First-principles data

Task: estimate the r2SCAN+rVV10 result for N₄Sn₂TaY in I4̄2m.
Answer: energy of formation -0.62 eV per atom

Task: estimate the r²SCAN result for SrLaNbO5 in Pna21 (no spin).
Answer: volume 14.3 Å³ per atom

Q: What does HSE06 fit to orders, Monte Carlo give for inverse spinel Mn₂NiO₄ in P4₁22 (transition: Curie)?
A: The Curie temperature by the fit to orders in HSE06 is 136 K.
In the lab, Mn2NiO4 (Fd-3m) shows a Curie temperature of 116 K (cation distribution parameter y = 0.93).

Q: What does r²SCAN give for BeGaLa in P6̄m2?
A: The volume is 21.8 Å³ per atom.

Q: What does r²SCAN give for CsCuFe₂Se₄ in Ccc2?
A: The net moment is 0.00 μB per atom.

Q: What does r2SCAN+U give for F₆NiZr in R3̄?
A: The largest atomic moment is 1.77 μB, the magnetisation is 0.00 T and the lead of parallel spins over the best other order is -1 meV per magnetic atom.

Q: What does GGA-PBEsol give for N₃Sc₂V in Immm?
A: The net moment is 0.00 μB per atom.

Q: What does r2SCAN+U give for Mg₈O₉V in P3̄m1?
A: The energy of formation is -2.95 eV per atom.

Q: What does SCAN give for AlHf₃N in Cmcm?
A: The net moment is 0.00 μB per atom.

Task: estimate the r²SCAN result for O₄PtTc in I4₁md.
Answer: largest atomic moment 1.54 μB, magnetisation 0.00 T and lead of parallel spins over the best other order -130 meV per magnetic atom

Q: What does r2SCAN+U give for ZrTiO3 in Ibca?
A: The density is 5.00 g/cm³ and the energy above competing phases is 66 meV/atom.

Q: What does diffusion Monte Carlo on cohesion (with LDA's fixed nodes, against r2SCAN) give for O₄SbY in P2/c?
A: The correction by diffusion Monte Carlo to the cohesive energy is 0.16 eV per atom.

Q: What does PET-OMat, harmonic, on a structure that the potential relaxed and DFT didn't give for Cl₅GeTaY₃ in Pm?
A: The lowest optical phonon at Γ (negative if imaginary) by a learned potential is -2 cm⁻¹, the highest phonon at Γ without the LO shift by a learned potential is 286 cm⁻¹, the lowest phonon among the waves that double the cell (negative if imaginary) by a learned potential is -2 cm⁻¹ and the top of the phonon spectrum by a learned potential is 301 cm⁻¹.

Q: What does r2SCAN+U give for Ag₂AlCoF₇ in C2/c?
A: The theoretical band gap is 2.22 eV.

Task: estimate the r²SCAN result for Mo₂N in P6₃/mmc.
Answer: density 9.48 g/cm³, cohesive energy 5.69 eV/atom and states at Fermi level 0.804 per eV per atom
Measurements on Mo2N (cubic, Fm-3m) find a density of 9.46 g/cm³ (298 K).

Q: What does r2SCAN+rVV10 give for IrO₅Ta in P2₁/c (remark: the magnetic order is undecided)?
A: The net moment is 0.00 μB per atom.

Task: estimate the r²SCAN result for AsLi₄N₃ in Ibca.
Answer: bulk modulus 95 GPa

Task: estimate the r²SCAN result for SiTcTh in P4/nmm.
Answer: net moment 0.00 μB per atom

Q: What does r2SCAN+U give for CuO₃Sn in Ibca?
A: The net moment is 0.00 μB per atom.

Q: What does r²SCAN give for a CaNb₄O₆(0 0 1) slab in P4/mmm?
A: The surface energy is 1.09 J/m².

Task: estimate the r2SCAN+U result for FeLiO₇V₂ in Cc.
Answer: energy of formation -2.23 eV per atom

Task: estimate the SCAN result for SbSiTe₃ in R3̄.
Answer: density 5.29 g/cm³

Task: estimate the r²SCAN result for AlB₄BeMn₄ in I4̄m2.
Answer: volume 8.8 Å³ per atom

Task: estimate the r²SCAN result for Zn3Al2SiO8 in C2/m.
Answer: net moment 0.00 μB per atom